Simulation summary

Compound	Symmetry	System	Functional	Remark	Result	experiment
Hf2TiSiO8	Cmm2	-3% biaxial strain in the (001) plane, other dimensions held	PBEsol	-	direction-averaged hole mass m<sub>h</sub> (harmonic mean) 2.058 m_e; average in-plane stress (tensile positive) -17.93 GPa	-
tetragonal Ga<sub>2</sub>S<sub>2</sub>Te	I4<sub>1</sub>md	+1% uniaxial strain along [100]	LAK	-	direction-averaged hole mass m<sub>h</sub> (harmonic mean) 1.731 m_e	-
rhombohedral YBO<sub>3</sub> (yttrium orthoborate)	R-3c	-	PBEsol	-	direction-averaged hole mass m<sub>h</sub> (harmonic mean) 1.590 m_e; G<sub>Hill</sub> 57.18 GPa; Young's modulus (Voigt–Reuss–Hill average) 151.7 GPa; elastic tensor component C<sub>11</sub> 265.5 GPa; elastic tensor component C<sub>12</sub> 120.7 GPa	-
triclinic C<sub>12</sub>H<sub>12</sub>N<sub>2</sub>S<sub>2</sub>	P-1	at 3 GPa	r2SCAN+D3(BJ)	-	direction-averaged hole mass m<sub>h</sub> (harmonic mean) 1.459 m_e	-
tetragonal YBaSe<sub>2</sub>F	P4/mmm	-	GLLB-SC	-	direction-averaged hole mass m<sub>h</sub> (harmonic mean) 0.523 m_e	-
α-As2Te3	C2/m	+3% shear strain between [001] and [010]	rev-vdW-DF2	doubtful: the gap is so narrow that the bands may be inverted	direction-averaged hole mass m<sub>h</sub> (harmonic mean) 0.117 m_e	unstrained As2Te3 (C2/m): hole mass = 0.5 m_e
rhombohedral lithium calcium lead chloride Li<sub>2</sub>CaPbCl<sub>6</sub>	R3	+3% uniaxial strain along [0001]	PBEsol	doubtful	direction-averaged hole mass m<sub>h</sub> (harmonic mean) 2.365 m_e	-
monoclinic strontium titanium tin oxide Sr<sub>2</sub>Ti<sub>2</sub>SnO<sub>8</sub>	C2/m	-	r2SCAN+rVV10	doubtful	direction-averaged hole mass m<sub>h</sub> (harmonic mean) 1.806 m_e	-